compound, space group, system, theory, remark, result
monoclinic HfO2, P21/c, "Sc on Hf's site next to interstitial Cu, charge +1, spin 1/2, about C1 symmetry, nucleus: Sc with 7 O at 2.05 to 2.33 Å and 1 Cu at 2.51 Å, part of the defect, 2.51 Å from the atom with the most spin", r2SCAN on HSE06 geometries, not checked against measurements, scandium-45 quadrupole coupling constant (QCC) 11.7 MHz
alpha-Al₂O₃, -, "Sc_Al, charge -1, spin 1/2, about C1 symmetry, nucleus: Sc with 6 O at 2.04 to 2.19 Å, part of the defect and with the most spin", PBEsol on HSE06 geometries, not checked against measurements, scandium-45 quadrupole coupling constant (QCC) 3.16 MHz
HfZrO₄, Pc, "Ti_Hf-Sc_Hf associate, polar orthorhombic phase, Hf and Zr in alternate (001) planes, charge 0, spin 1/2, about C1 symmetry, nucleus: Sc with 7 O at 2.10 to 2.32 Å, part of the defect, 2.16 Å from the atom with the most spin", DD-PBE0 on HSE06 geometries, "not checked against measurements; a lower, rearranged state exists; the sign means little, as η is near 1", scandium-45 quadrupole coupling constant (QCC) -9.34 MHz
wurtzite GaN, -, "Sc_Ga-Ca_Ga associate, charge 0, spin 1/2, about C1 symmetry, nucleus: Sc with 4 N at 2.01 to 2.08 Å, part of the defect, 4.9 Å from the atom with the most spin", r2SCAN on HSE06 geometries, not checked against measurements, scandium-45 quadrupole coupling constant (QCC) 8.95 MHz
4H-SiC, P6₃mc, "Sc_Si, 4H polytype, charge 0, spin 1/2, on the quasi-cubic site of Si, about Cs symmetry, nucleus: Sc with 4 C at 2.10 to 2.16 Å, part of the defect, 2.16 Å from the atom with the most spin", HSE, not checked against measurements, scandium-45 quadrupole coupling constant (QCC) -15.3 MHz; ηQ 0.63
wurtzite AlN, -, "Sc_Al-Be_Al associate, charge +1, spin 1, about C1 symmetry, nucleus: Sc with 4 N at 2.02 to 2.14 Å, part of the defect, 3.77 Å from the atom with the most spin", r2SCAN on HSE06 geometries, not checked against measurements, scandium-45 quadrupole coupling constant (QCC) -16.8 MHz